- Bi2O2S(100) surface (space group Pnnm, #58), 7.6-Å-thick slab: SOGGA (remark: doubtful: it includes the strain energy of another functional's geometry) surface energy 0.59 J/m²
- Heusler MnCu2In(110) surface, 8.6-Å-thick slab: GGA-PBEsol surface energy 1.33 J/m²
- SnGeSSe(100) surface (space group Pmmn, #59), 9.9-Å-thick slab: r²SCAN (remark: doubtful: it includes the strain energy of another functional's geometry) surface energy 0.35 J/m²
- Na3Sr2CaSb2Bi (space group Amm2), (010) surface, 13.9 Å film: AM05 (remark: doubtful: it includes the strain energy of another functional's geometry) surface energy 0.68 J/m²
- Ni2HfGe2 (space group P4/nmm), (100) surface, 3.8 Å film: r²SCAN surface energy 1.41 J/m²
- MnFeAl4(101) surface (space group P4/mmm, #123), 5.6-Å-thick slab: r²SCAN (remark: doubtful: it includes the strain energy of another functional's geometry) surface energy 1.91 J/m²
- Ca2CuGe2 (space group C2/m), (010) surface, 8.6 Å film: r²SCAN surface energy 1.13 J/m²
- LaScC(010) surface (space group Pmmn, #59), 4.6-Å-thick slab: r2SCAN+SOC (remark: doubtful: it includes the strain energy of another functional's geometry) surface energy 0.94 J/m²
- HfTi3Cu2(110) surface (space group P4mm, #99), 8.4-Å-thick slab: r²SCAN surface energy 2.12 J/m²
- HfPtNiZn(100) surface (space group I-4m2, #119), 7.9-Å-thick slab: PET-OMat-S (machine-learned potential) surface energy 1.69 J/m²
- ScHf4N4(001) surface (space group I4/m, #87), 9.0-Å-thick slab: GGA-PBEsol surface energy 1.72 J/m²
- Rh2PdSi2 (space group P4/mbm), (100) surface, 13.8 Å film: HSE (remark: doubtful: it includes the strain energy of another functional's geometry) surface energy 2.20 J/m²
- BaRu2BP(100) surface (space group I4mm, #107), 6.0-Å-thick slab: GGA-PBEsol surface energy 1.87 J/m²
- Sr4ZnIn3(110) surface (space group P4/mmm, #123), 8.3-Å-thick slab: MACE-MPA-0 (machine-learned potential) surface energy 0.48 J/m²
- Sr4SnP(101) surface (space group P4/mmm, #123), 8.7-Å-thick slab: r²SCAN surface energy 0.44 J/m²
- VNbCSn(11-20) surface (space group P-6m2, #187), 4.7-Å-thick slab: HSE12 (remark: doubtful: it includes the strain energy of another functional's geometry) surface energy 2.01 J/m²
- Mg2ScSn3 (space group Cmmm), (010) surface, 21.4 Å film: LDA surface energy 0.58 J/m²
- Zr2WGe2(100) surface (space group P4/mbm, #127), 10.2-Å-thick slab: PET-OMAD-S (machine-learned potential) surface energy 2.30 J/m²
- PdNiAu6 (space group I4/mmm), (100) surface, 8.1 Å film: EAM (force field) surface energy 1.15 J/m²
- LaNbO4(110) surface (space group Cmc2_1, #36), 7.6-Å-thick slab: r²SCAN surface energy 0.94 J/m²
- RbC(010) surface (space group Pnma, #62), 11.7-Å-thick slab: AM05 (remark: doubtful: it includes the strain energy of another functional's geometry) surface energy 0.28 J/m²
- HfZrC(11-20) surface (space group P3m1, #156), 6.5-Å-thick slab: HSE (remark: doubtful: it includes the strain energy of another functional's geometry) surface energy 2.50 J/m²
- NaICl2(10-10) surface (space group P6_3/mmc, #194), 15.2-Å-thick slab: r²SCAN surface energy 0.10 J/m²
- KAuS3 (space group C2/c), (001) surface, 10.3 Å film: HSE surface energy 0.06 J/m²